Computed values

PBEsol predicts that polar orthorhombic ZrO2 with Ti substituting for 6.25% of the cations ((001)-oriented film at -2% biaxial strain, single Zr30Ti2O64 special quasirandom structure) (remark: not checked against measurements) has a one third of the trace of the static dielectric tensor at fixed strain of 26.3, an out-of-plane static dielectric constant at fixed strain of 28.2, a mean electronic dielectric constant of 5.67, a static relative permittivity ε_r along the long axis a at constant strain of 22.7, a constant-strain static dielectric constant, b-axis component of 28.1 and a static dielectric tensor component ε_33 at fixed strain, with 3 along the polar axis c of 28.2.
HSE06 gives monoclinic HfO2, space group P21/c, doped with europium (12.5% of cation sites) and containing 3.12% compensating oxygen vacancies (relaxed lattice parameters and positions (zero stress), one Hf28Eu4O62 SQS, no configurational averaging) a one third of the trace of the static dielectric tensor at fixed strain of 17.2, a smallest principal component of the clamped static dielectric tensor of 15.1, an ε_2^S (static, ε_1^S ≤ ε_2^S ≤ ε_3^S, principal values) of 17.6 and an ε_max^S (static, largest principal value) of 19.1.
PBEsol gives polar orthorhombic Hf0.5Zr0.5O2 with Ti substituting for 18.8% of the cations (relaxed lattice parameters and positions (zero stress), one Hf13Zr13Ti6O64 SQS, no configurational averaging) a one third of the trace of the static dielectric tensor at fixed strain of 31.3, a static relative permittivity ε_r along the long axis a at constant strain of 26.0, a constant-strain static dielectric constant, b-axis component of 35.3 and a static dielectric tensor component ε_33 at fixed strain, with 3 along the polar axis c of 32.5.
PBEsol predicts that tetragonal (P42/nmc) ZrO2 with Sc on 3.12% of the cation sites and Ta on 3.12% of the cation sites (stress-free, one quasi-random Zr30ScTaO64 cell) (remark: the same calculation in r2SCAN+rVV10 missed its lab check; functionals disagree widely) has a one third of the trace of the static dielectric tensor at fixed strain of 64.3, a smallest principal component of the clamped static dielectric tensor of 20.0, an ε_2^S (static, ε_1^S ≤ ε_2^S ≤ ε_3^S, principal values) of 84.2 and an ε_max^S (static, largest principal value) of 88.6.